r2SCAN+D3(BJ) gives a sheet of V2Sn3S10 (space group C2/m) (2 layers) a net magnetization of 0.1 μ_B/atom.
PBEsol predicts that an arsenic atom occupying a bismuth lattice site (AsBi) in hexagonal tripotassium bismuthide (space group P6_3/mmc) (1 of 6 replaced) has a calculated gap between the highest occupied and lowest unoccupied levels of 0.083 eV.
rev-vdW-DF2 predicts that PdAgZn2 (space group Fm-3m) has a calculated VBM–CBM gap of 0.0 eV.
HSE06 predicts that the (11-20) facet of Pt2Ag (space group P-3m1) (12.4-Å-thick slab) has a calculated VBM–CBM gap of 0.0 eV.
HSE06 gives BaSn2Te3 (space group P-1) a calculated VBM–CBM gap of 1.0 eV.
LDA predicts that HfIn2 (space group Cmmm) (remark: doubtful: it includes the strain energy of another functional's geometry) has a formation energy of -0.2 eV atom⁻¹.
HSE06 predicts that TaNbC2 (space group P-1) has a density of states within about 0.4 eV of the Fermi energy of 0.285 states/eV per atom.
r²SCAN predicts that a neutral barium vacancy (VBa) in barium hafnium sulfide (space group Cmcm) (supercell of 30 atoms) has an average outward breathing displacement of the defect's nearest neighbours of 0.037 angstrom and a maximum atomic displacement in the host lattice of 0.156 angstrom.
optPBE-vdW gives a neutral chlorine vacancy (VCl) in SCOC (space group I4/mmm) (35-atom cell, chemical potentials of the pure elements) (remark: doubtful: it includes the strain energy of another functional's geometry) a defect formation enthalpy ΔHf of 3.2 eV.
HISS predicts that a niobium atom occupying a zinc lattice site (NbZn) in chalcopyrite zinc silicon diarsenide (space group I-42d) (x_Nb = 10%) has a calculated gap between the highest occupied and lowest unoccupied levels of 0.796 eV, a total spin magnetic moment of the cell of 1 μ_B and a highest spin moment of any atom of 0.672 μ_B.
HSEsol gives a (001)-oriented slab of Na2TiO3 (approximately 8 Å thick, with K on the outermost Na sites) a VBM depth below vacuum of 5.1 eV.
r²SCAN predicts that the (110) facet of Ti5Mn4Co (space group P4/mmm) (6.2-Å-thick slab) (remark: doubtful) has a calculated VBM–CBM gap of 0.0 eV.
PBEsol gives In3Al2PN3As (space group Pm) (remark: doubtful: the cells may differ in a second way, such as a distortion that only some of them made, so their differences needn't come from the stated change) a mean atomic volume of 18 Å^3/atom.
r²SCAN gives a neutral La vacancy in LaNi3Zn2 (space group P6/mmm) (36-atom cell, from the pure elements) a defect formation enthalpy ΔHf of 1.8 eV.
r²SCAN predicts that a gold atom occupying a tungsten lattice site (AuW) in α-tungstia (space group P4/ncc) (1 of 8 replaced) (remark: doubtful) has a highest spin moment of any atom of 0.603 μ_B.
LDA gives HfNb2Te6 (space group C2/m) a density of states within about 0.2 eV of the Fermi energy of 0.541 states/eV per atom.
r²SCAN gives the (010) facet of dibarium silicate (space group P2_1/m) (14.2-Å-thick slab) an electron affinity (EA) of 1.3 eV.
MS-PBEl gives Si substituting for N in Zr2N2Se (space group P63/mmc) (1 in 16) (remark: doubtful: the moment doesn't fit the electron count, so bands are partly filled on this k-mesh) a total spin magnetic moment of the cell of 0.780 μ_B and a highest spin moment of any atom of 0.116 μ_B.
SevenNet-l3i5 (machine-learned potential) predicts that CuGe2P3 (space group Imm2) (remark: without LO-TO splitting) has a highest phonon wavenumber at q = 0 (without LO–TO splitting) of 350 1/cm.
rVV10 gives CaYRhGa (space group Amm2) a density of states within about 0.4 eV of the Fermi energy of 0.704 states/eV per atom.
mBEEF predicts that an antimony atom occupying a magnesium lattice site (SbMg) (next to 3 Se and 1 Te) in Mg2Cd4Se3Te3 (space group Cm) (1 of 6 replaced) (remark: doubtful: it includes the strain energy of another functional's geometry) has a substitution energy of 3.7 eV.
rVV10 gives an isolated sheet of Ge8S3Se3Te2 (space group Cm) (1L) a formation energy of -0.2 eV atom⁻¹.
PBEsol predicts that Sc2FeSi2 (space group C2/m) has a density of states within about 0.4 eV of the Fermi energy of 0.676 states/eV per atom.
HSE06 gives B on the Zn site in InGaZnO4 (space group No. 160) (sublattice concentration 1/4) a calculated widest DOS gap near the Fermi level EF of 2.546 eV and a calculated gap between the highest occupied and lowest unoccupied levels of 0.000 eV. In the lab, undoped InGaZnO4 (R-3m) shows a band gap of 3.5 eV (single crystal).
r²SCAN predicts that the (110) facet of TiNi2Cu (space group P4/mmm) (4.3-Å-thick slab) has a density of states within about 0.2 eV of the Fermi energy of 0.513 states/eV per atom.
HSE12s predicts that the (110) facet of BaIn3Bi2 (space group C2/m) (10.6-Å-thick slab) has an electron work function of 3.5 eV.
PBEsol+DMFT gives Y4NbN5 (space group I4) a largest persistent d-electron local moment in the paramagnet of 0.139 μ_B, a largest unscreened (instantaneous) d-shell local moment of 1.580 μ_B and a mass enhancement m*/m of 1.079.
PBEsol gives ZnCdHg4S2Se4 (space group Cm) a mean atomic volume of 26 Å^3/atom.
SOGGA11 predicts that SrPdAg4 (space group P-6m2) has a density of states within about 0.4 eV of the Fermi energy of 0.307 states/eV per atom.
r²SCAN predicts that an yttrium atom occupying a strontium lattice site (YSr) in SrAg2Si2 (space group I4/mmm) (1 of 5 replaced) has an a of 4.332 angstrom, a cell parameter along the c axis of 10.55 angstrom, a ⟨d⟩ from the doped site to its 16 NNs of 3.315 angstrom and a per-atom volume change ΔV/V0 of -1.930 %.
BEEF-vdW gives a manganese atom occupying a molybdenum lattice site (MnMo) (8-fold site) in TaMo4 (space group I4/mmm) (1 of 20 replaced) a density of states within about 0.4 eV of the Fermi energy of 0.592 states/eV per atom, a spin polarization near EF of 15.40 %, a total spin magnetic moment of the cell of 1.587 μ_B and a highest spin moment of any atom of 2.255 μ_B.
PET-OMAD-S+D3(BJ) (machine-learned potential) gives RbLi2InCl6 (space group R-3) a GH of 9.72 GPa, a Young's modulus (Voigt–Reuss–Hill average) of 24.89 GPa, a c11 of 40.51 GPa, a c12 of 13.20 GPa, a c13 of 9.47 GPa and a c33 of 28.50 GPa.